DFT results

[DFT (PBEsol)] rock-salt SiC in Fm-3m (remark: doubtful: it includes the strain energy of another functional's geometry): energy relative to the R3m structure = 657.5 meV/atom